With r2SCAN+rVV10, we obtain for a polar Pca2_1 Hf₀.₅Zr₀.₅O₂(001) slab between two RuAl(110) electrodes held at the same potential (8 cation planes thick, ordered alloy, CsCl-type RuAl strained to fit the film, abrupt single-domain model, polarization counted from cubic fluorite, with 1/2 O removed and 1/2 F added for each outermost cation at its top interface, polarized away from the top interface, at the interface that the polarization points away from) (remark: not checked against measurements) a number of contacts per unit area between film F and electrode Al atoms of 3.8 per nm², a closest F(film)···Al(electrode) contact of 1.81 angstrom, a mean interfacial bond length between film F and electrode Al of 1.85 angstrom, a number of contacts per unit area between film O and electrode Al atoms of 2.5 per nm², a closest O(film)···Al(electrode) contact of 1.83 angstrom and a mean interfacial bond length between film O and electrode Al of 1.84 angstrom.